Computed values

LaCl3 (10-10) surface, reaction La* + 3 Cl* + DME(g) → La vacancy + LaCl3(DME)(g) (DME = 1,2-dimethoxyethane) at a top La atom (originally bonded to 8 Cl), 1.96 nm² supercell by ωB97M-V//r²SCAN+rVV10 (remark: not checked against measurements) => overall reaction energy per atom removed 3.48 eV
solid InF3 [R-3c], etch reaction InF3(s) + 2 H2O(g) → InF(OH)2(g) + 2 HF(g) by rev-vdW-DF2//r²SCAN+rVV10 (remark: only r2SCAN+rVV10 has a lab check's verdict) => overall reaction energy per atom removed 3.37 eV
β-ZrF4 (100) surface, reaction Zr* + 4 F* + CH3COOH(g) → Zr vacancy + ZrF3(CH3COO)(g) + HF(g) at a top Zr atom (originally bonded to 6 F), 1.54 nm² supercell by r²SCAN+rVV10 (remark: this method missed its lab check on which materials etch) => overall reaction energy per atom removed 3.54 eV
HfO2(-111) (monoclinic, fluorinated surface, 18.3 F/nm²), reaction Hf* + 4 F* + 2 SiCl4(g) → Hf vacancy + HfF2Cl2(g) + 2 SiFCl3(g) at a top Hf atom (originally bonded to 6 F; already out on the surface, 6.3 Å from its lattice site), restructured surface, 1.31 nm² supercell by HSE06-D3(BJ)//r²SCAN+rVV10 (remark: r2SCAN+rVV10 missed its lab check on which materials etch; the surface has many rebuilt forms, and lower ones may exist; the surface is metastable, as it has a lower form) => overall reaction energy per atom removed 1.84 eV
HfF4 (-111) surface, reaction Hf* + 4 F* + 3 CH3OH(g) → Hf vacancy + HfF(OCH3)3(g) + 3 HF(g) at a top Hf atom (originally bonded to 6 F), 1.78 nm² supercell by rev-vdW-DF2//r²SCAN+rVV10 (remark: r2SCAN+rVV10 missed its lab check on which materials etch) => overall reaction energy per atom removed 3.58 eV
GaF3 (01-12) facet at its site of sixfold coordination, reaction Ga* + 3 F* + 3 HNMe2(g) → Ga vacancy + Ga(NMe2)3(g) + 3 HF(g) at a top Ga atom (originally bonded to 6 F), 2.01 nm² supercell by HSE06-D3(BJ)//r²SCAN+rVV10 (remark: r2SCAN+rVV10 missed its lab check on which materials etch) => overall reaction energy per atom removed 5.46 eV
solid CdF2 [Fm-3m], etch reaction CdF2(s) + 2 H(Me2amd)(g) → Cd(Me2amd)2(g) + 2 HF(g) (Me2amd = N,N'-dimethylacetamidinate) by r²SCAN+rVV10 => overall reaction energy per atom removed 3.17 eV